DFT results

formula & system & functional & remark & mean energy of the minority-spin Te p level in the conduction band (above the valence band edge) [eV] & bottom of the minority-spin Te p level in the conduction band (above the valence band edge) [eV] & top of the minority-spin Te p level in the conduction band (above the valence band edge) [eV] & filling of the minority-spin Te p level in the conduction band [%] & share on Te of the minority-spin Te p level in the conduction band [%] \\
\hline
heavily doped InGaZnO$_4$ (R3m) in which 1.4×10²¹ tellurium atoms per cm³ replace 11.1% of the gallium atoms & Ga and Zn ordered into separate layers, periodic C$_{1h}$ impurity centers in the neutral charge state, lattice vectors from r2SCAN before doping, SOC off & r²SCAN & not checked against measurements; another form is close in energy, and other methods may prefer it & 2.66 & 2.56 & 2.71 & 0.0 & 49 \\